DFT results

Ta$_{9}$As$_{2}$Te$_{16}$ in P1 (two solute atoms far from each other) was studied in r²SCAN+D3(BJ), where its D(E) averaged from about 0.4 eV below to about 0.4 eV above E$_{F}$ equals 0.397 states/eV per atom.
A Pt-on-Ni substitution ($\mathrm{Pt_{Ni}}$) in YRh$_{2}$NiSi$_{2}$ in Imma (1/6 substitution) was studied in r²SCAN, where its D(E) averaged from about 0.4 eV below to about 0.4 eV above E$_{F}$ equals 0.361 states/eV per atom.
Within PBEsol, a neutral N vacancy ($\mathrm{V_{N}}$) (site 3 of 5) in Ga$_{5}$AlN$_{5}$P in Cm (supercell size: 36 atoms) is found to have a D(E) averaged from about 0.4 eV below to about 0.4 eV above E$_{F}$ of 0.091 states/eV per atom.
Within r²SCAN, Au substituting for Pt in PtAg2Cu3 in Cm (1 in 9) is found to have a D(E) averaged from about 0.4 eV below to about 0.4 eV above E$_{F}$ of 0.310 states/eV per atom.
A neutral Mo vacancy in Mo6IrCu in Pm-3 (32-atom cell) was studied in HSE06, where its D(E) averaged from about 0.4 eV below to about 0.4 eV above E$_{F}$ equals 0.739 states/eV per atom.
Within PBEsol, Mn$_{4}$Fe$_{2}$Pd$_{2}$CoNi$_{3}$ in I4mm is found to have a D(E) averaged from about 0.4 eV below to about 0.4 eV above E$_{F}$ of 0.798 states/eV per atom, a spin polarization near the Fermi level of -30.54 %, a largest atomic spin magnetic moment of 3.610 μ_B and a ΔH$_{mix}$ relative to Mn$_{2}$FePdNi$_{2}$ (P4mm) and Mn$_{2}$FePdCo$_{2}$ (P4mm) of -6.062 meV/atom.
Within rVV10, HfZrV2S8 in C2/m is found to have a D(E) averaged from about 0.4 eV below to about 0.4 eV above E$_{F}$ of 0.516 states/eV per atom, a spin polarization near the Fermi level of 79.01 %, a G$_{H}$ of 26.47 GPa, a Young's modulus E in the Hill approximation of 65.60 GPa, a largest atomic spin magnetic moment of 1.044 μ_B and an isotropic Poisson ratio (VRH) of 0.239.
Within r²SCAN+SOC, Al substituting for Ga in La2Ni3Ga2 in P21/m (1 in 8) is found to have a D(E) averaged from about 0.4 eV below to about 0.4 eV above E$_{F}$ of 0.652 states/eV per atom.
Within HSE06, a Ta-on-vanadium substitution ($\mathrm{Ta_{V}}$) (13-fold site) in V$_{3}$Pd$_{2}$ in I4/mmm (1/15 substitution) is found to have a D(E) averaged from about 0.4 eV below to about 0.4 eV above E$_{F}$ of 0.595 states/eV per atom.
Within mBEEF, a Mg-on-Sn substitution ($\mathrm{Mg_{Sn}}$) in D019 Ti$_{3}$Sn in P6$_{3}$/mmc (1/6 substitution) is found to have a D(E) averaged from about 0.4 eV below to about 0.4 eV above E$_{F}$ of 1.085 states/eV per atom.
Within r²SCAN, an I-on-Te substitution ($\mathrm{I_{Te}}$) (site 1 of 3) in Y$_{3}$GeTe$_{2}$ in C2/m (1/12 substitution) is found to have a D(E) averaged from about 0.4 eV below to about 0.4 eV above E$_{F}$ of 0.345 states/eV per atom.
Within r²SCAN, a neutral N vacancy ($\mathrm{V_{N}}$) (site 2 of 8) in HfTa$_{2}$Nb$_{5}$N$_{8}$ in P1 (supercell size: 32 atoms) is found to have a D(E) averaged from about 0.4 eV below to about 0.4 eV above E$_{F}$ of 0.258 states/eV per atom.
Within rVV10, a Sb-on-Se substitution ($\mathrm{Sb_{Se}}$) (site 3 of 4) in HfZr$_{2}$TaSe$_{8}$ in P2/m (1/16 substitution) is found to have a D(E) averaged from about 0.4 eV below to about 0.4 eV above E$_{F}$ of 0.304 states/eV per atom.
A Li-on-Au substitution ($\mathrm{Li_{Au}}$) (site 2 of 3) in Pd$_{2}$Au$_{5}$Zn in Pbam (10% Li-doped) was studied in rSCAN, where its D(E) averaged from about 0.4 eV below to about 0.4 eV above E$_{F}$ equals 0.243 states/eV per atom.
Within HISS, a neutral Pd vacancy ($\mathrm{V_{Pd}}$) (5-fold site) in BaPd$_{2}$GeAs in I4/mmm (supercell size: 30 atoms) is found to have a D(E) averaged from about 0.4 eV below to about 0.4 eV above E$_{F}$ of 0.295 states/eV per atom.
A neutral Zr vacancy ($\mathrm{V_{Zr}}$) in Hf$_{2}$ZrS$_{4}$Te$_{2}$ in P3m1 (supercell size: 36 atoms) was studied in optB88-vdW, where its D(E) averaged from about 0.4 eV below to about 0.4 eV above E$_{F}$ equals 0.236 states/eV per atom.
A Ga-on-Cu substitution ($\mathrm{Ga_{Cu}}$) (next to 2 Ag, 6 Cu and 4 Pd) in Pd$_{2}$AgCu$_{5}$ in I4/mmm (1/20 substitution) was studied in PBEsol, where its D(E) averaged from about 0.4 eV below to about 0.4 eV above E$_{F}$ equals 0.318 states/eV per atom.
A neutral Ca vacancy ($\mathrm{V_{Ca}}$) in Ca$_{2}$Pd$_{2}$Cu in Immm (supercell size: 30 atoms) was studied in HSE06, where its D(E) averaged from about 0.4 eV below to about 0.4 eV above E$_{F}$ equals 0.277 states/eV per atom.
Within r²SCAN, a Zn-on-Pt substitution ($\mathrm{Zn_{Pt}}$) in PtGe$_{2}$ in Pnnm (1/8 substitution) is found to have a D(E) averaged from about 0.4 eV below to about 0.4 eV above E$_{F}$ of 0.294 states/eV per atom.
Within HSE06, Mn substituting for Mg in Mg3Y2Cu in P63/mmc (16.7% Mn) is found to have a D(E) averaged from about 0.4 eV below to about 0.4 eV above E$_{F}$ of 0.774 states/eV per atom, a spin polarization near the Fermi level of -14.73 %, a net spin magnetic moment per cell of 3.504 μ_B and a largest atomic spin magnetic moment of 4.520 μ_B.
Within PBEsol, a Sc-on-Pt substitution ($\mathrm{Sc_{Pt}}$) (4-fold site) in Pt$_{2}$Si in P31m (1/18 substitution) is found to have a D(E) averaged from about 0.4 eV below to about 0.4 eV above E$_{F}$ of 0.251 states/eV per atom.
Nb$_{4}$GeC$_{2}$Sb in P-6m2 was studied in HSE06, where its D(E) averaged from about 0.4 eV below to about 0.4 eV above E$_{F}$ equals 0.368 states/eV per atom.
Within rVV10, Pt2Se3Te in P2/m is found to have a D(E) averaged from about 0.4 eV below to about 0.4 eV above E$_{F}$ of 0.330 states/eV per atom.
Within BLYP, neutral antisite Al on the Co sublattice ($\mathrm{Al_{Co}}$) in CoAl$_{5}$ in I4/mcm (supercell size: 24 atoms) is found to have a D(E) averaged from about 0.4 eV below to about 0.4 eV above E$_{F}$ of 0.337 states/eV per atom.